HfO2 (Pca21), Ti on Hf's site next to a vacancy of O, charge +1, spin 1/2, on the O site with 4 Hf at a mean 2.18 Å, about C1 symmetry, nucleus: Hf with 7 O at 2.09 to 2.24 Å, 3.69 Å from the atom with the most spin
functional: DD-PBE0 on HSE06 geometries
remark: hardly checked against measurements for such a metal; the electron may be partly the host's own; the isotropic part lacks core polarization
¹⁷⁷Hf isotropic hyperfine parameter a_iso: 7.89 MHz
¹⁷⁷Hf anisotropic hyperfine parameter b (A∥ = a + 2b): 0.40 MHz

ordered Hf₀.₅Zr₀.₅O₂ (Pc), nearest-neighbor N_O–Al_Zr pair, polar orthorhombic phase, Hf and Zr in alternate (001) planes, charge +3, spin 1/2, on the O site with 1 Hf and 2 Zr at a mean 2.11 Å, about C1 symmetry, nucleus: Hf with 7 O at 2.06 to 2.30 Å, 3.1 Å from the atom with the most spin
functional: PBEsol on HSE06 geometries
remark: the isotropic part lacks core polarization
¹⁷⁷Hf isotropic hyperfine parameter a_iso: 22.5 MHz
¹⁷⁷Hf anisotropic hyperfine parameter b (A∥ = a + 2b): 3.28 MHz

wurtzite AlN (P63mc), Hf on Al's site next to a vacancy of N, charge -1, spin 1/2, about C1 symmetry, nucleus: Hf with 4 N at 2.09 to 2.93 Å, part of the defect and with the most spin
functional: DD-PBE0 on HSE06 geometries
remark: hardly checked against measurements for such a metal; the orbital term is left out, and may be large; the isotropic part lacks core polarization
¹⁷⁷Hf isotropic hyperfine parameter a_iso: 41.9 MHz
¹⁷⁷Hf anisotropic hyperfine parameter b (A∥ = a + 2b): 28.7 MHz

β-Si3N4 (P63/m), B on Si's site next to Hf on Si's site, charge 0, spin 1/2, about Cs symmetry, nucleus: Hf with 5 N at 1.97 to 2.62 Å, part of the defect, 2.04 Å from the atom with the most spin
functional: PBEsol on HSE06 geometries
remark: the isotropic part lacks core polarization
¹⁷⁷Hf isotropic hyperfine parameter a_iso: -18.1 MHz
¹⁷⁷Hf anisotropic hyperfine parameter b (A∥ = a + 2b): 3.88 MHz

HfSiO4 (I41/amd), B on Si's site next to Ti on Hf's site, charge 0, spin 1/2, about Cs symmetry, nucleus: Hf with 8 O at 2.09 to 2.31 Å, 2.31 Å from the atom with the most spin
functional: r2SCAN on HSE06 geometries
remark: hardly checked against measurements for such a metal; a lower, rearranged state exists; the isotropic part lacks core polarization
¹⁷⁷Hf isotropic hyperfine parameter a_iso: -14.5 MHz
¹⁷⁷Hf anisotropic hyperfine parameter b (A∥ = a + 2b): -0.60 MHz

cubic In₂O₃, nearest-neighbor Oᵢ–Hf_In pair, charge 0, spin 1/2, on the In site with 6 O at a mean 2.19 Å, about C1 symmetry, nucleus: Hf with 7 O at 2.01 to 2.21 Å, part of the defect, 2.01 Å from the atom with the most spin
functional: PBEsol on HSE06 geometries
remark: this charge is never the stable one; the isotropic part lacks core polarization
¹⁷⁷Hf isotropic hyperfine parameter a_iso: -17.6 MHz
¹⁷⁷Hf anisotropic hyperfine parameter b (A∥ = a + 2b): -0.58 MHz

quartz (SiO₂) (P3₂21), nearest-neighbor Cuᵢ–Hf_Si pair, charge +2, spin 1/2, about C1 symmetry, nucleus: Hf with 4 O at 1.88 to 2.02 Å, part of the defect, 2.97 Å from the atom with the most spin
functional: HSE06
remark: hardly checked against measurements for such a metal; the isotropic part lacks core polarization
¹⁷⁷Hf isotropic hyperfine parameter a_iso: -6.73 MHz
¹⁷⁷Hf anisotropic hyperfine parameter b (A∥ = a + 2b): 0.41 MHz

alpha-Al₂O₃, nearest-neighbor Hf_Al–F_O pair, charge -1, spin 1/2, about C1 symmetry, nucleus: Hf with 5 O at 2.05 to 2.37 Å and 1 F at 2.11 Å, part of the defect and with the most spin
functional: r2SCAN on HSE06 geometries
remark: hardly checked against measurements for such a metal; the orbital term is left out, and may be large; the isotropic part lacks core polarization
¹⁷⁷Hf isotropic hyperfine parameter a_iso: 45.8 MHz
¹⁷⁷Hf anisotropic hyperfine parameter b (A∥ = a + 2b): -15.7 MHz